Calculated properties

[GFN1-xTB (tight binding)] monoclinic Ge₄Si₃Sn₃ (Cm, monoclinic), (001) in-plane biaxial strain of -3%: strain energy = 14.45 meV per atom, ⟨σ∥⟩ (tension positive) = -2.779 GPa
[GGA-PBEsol] rhombohedral Pb₃S₄SeZn₂ (R3m, rhombohedral): average volume per atom = 25 A^3/atom
[HSE] monoclinic Mn₃SSe₂ (C2/m, monoclinic): calculated VBM–CBM gap = 2.4 eV
[GGA-PBEsol] CuGaTe2 (R3m): average volume per atom = 27 A^3/atom
[RPBE] rhombohedral cesium hexafluorobismuthate (R3̄, rhombohedral): electron band mass = 1.85 mₑ
[DFT-LDA] BaAl2ZrO6 (Imm2): calculated VBM–CBM gap = 3.2 eV
[GW (G0W0@PBE)] rhombohedral BrF₂Na (R3̄m, rhombohedral): calculated direct band gap = 6.829 eV
[GGA-PBEsol] WTeO6, sheet (remark: doubtful): density of states N(E) averaged over approximately EF ± 0.2 eV = 0.221 states/eV per atom
[PET-MAD-S 1.6 (machine-learned potential)] trigonal AgF₂Na (P3m1, trigonal): single-crystal elastic constant C44 = 5.37 GPa, Poisson's ratio (Voigt–Reuss–Hill average) = 0.419, longitudinal wave speed cL in a polycrystal = 3.717 km s⁻¹, aggregate shear-wave velocity VS = 1.389 km s⁻¹, Debye temperature from elastic constants = 197.7 K
[GGA-PBE] orthorhombic MnRb₂Se₂ (Ibam, orthorhombic): max. atomic spin moment ms = 4.178 Bohr magnetons
[GGA-PBEsol] rhombohedral GeSi (R3̄m, rhombohedral), +2% uniaxial strain parallel to [112̄0]: lowest Γ-point phonon frequency excluding acoustic modes (imaginary reported as negative) = 71.23 1/cm
[GGA-PBE] rhombohedral In₂N₅Sc₂Y (R3m, rhombohedral), +3% biaxial (0001) strain at constant perpendicular cell length: hole effective mass (harmonic mean over directions) = 0.594 mₑ, strain energy = 28.70 meV per atom, ⟨σ∥⟩ (tension positive) = 11.46 GPa